| compound | symmetry | system | theory | remark | mean electron effective mass [electron masses] | observed |
|---|---|---|---|---|---|---|
| BiBr3 | P6322 | -1.5% biaxial strain in the (0001) plane | rev-vdW-DF2 | doubtful | 0.57 | - |
| N8 Sn3 Zr3 | No. 44 | - | r2SCAN | - | 0.23 | - |
| Al1 As2 B1 | No. 24 | - | r2SCAN | - | 0.35 | - |
| In1 N2 Y1 | No. 12 | C2/m-ordered | PBE | - | 0.10 | - |
| F6 Li1 Rb2 Rh1 | No. 164 | - | PBE | doubtful | 5.43 | - |
| aluminium monoxycarbide | No. 46 | - | r2SCAN | doubtful: the gap is so narrow that the bands may be inverted | 0.24 | - |
| Hf1 Li2 O6 W1 | No. 146 | - | GLLB-SC | doubtful | 1.76 | - |
| ordered Na₃OBr₀.₅I₀.₅ | No. 123 | +1% (100) biaxial strain | PBE+D4 | - | 0.28 | - |
| Al2 In1 N6 Sc3 | No. 156 | - | SCAN | - | 0.45 | - |
| Tl12NFBr8 | P4/m | +3% shear strain between [001] and [100] | PBE | - | 0.37 | - |
| NaLaZr2O6 | Fm-3m | - | LDA | doubtful | 1.92 | - |
| Al2 As1 In4 P5 | No. 6 | - | PBE | - | 0.08 | - |
| zinc(II) sulfide | No. 186 | -0.8% (11-20) biaxial strain | PBEsol | - | 0.17 | unstrained ZnS (phase not stated): electron mass 0.28 m_e (300 K) |
| ordered CuAl₀.₅Ga₀.₅O₂ | No. 44 | +1% (001) biaxial strain | r2SCAN | - | 0.56 | - |
| zinc(II) oxide | No. 186 | - | PBE | - | 0.12 | ZnO (wurtzite, P63mc): electron mass 0.24 m_e |
| Al1 O6 Y3 | No. 8 | - | PBEsol | - | 0.44 | - |
| ordered ScIn₀.₅Ga₀.₅S₃ | No. 146 | - | PBEsol | - | 0.54 | - |
| Ge1 Hf2 O8 Ti1 | No. 8 | - | PBEsol | - | 5.43 | - |
| titanium orthosilicate | No. 26 | - | WC | doubtful | 2.13 | - |
| ordered CuCl₀.₈Br₀.₂ | No. 139 | - | PBEsol | doubtful: the gap is so narrow that the bands may be inverted | 0.24 | - |
| Mo2 S6 W1 | - | sheet, +2.4% in-plane biaxial strain | TPSS | - | 0.36 | - |
| potassium hexachlorotellurate(IV) | No. 14 | - | r2SCAN | - | 1.08 | - |
| Li4GeCO6 | C2 | - | PBEsol | - | 1.28 | - |
| Mo2 O11 V2 | No. 166 | - | r2SCAN+D3(BJ)-ATM | - | 0.69 | - |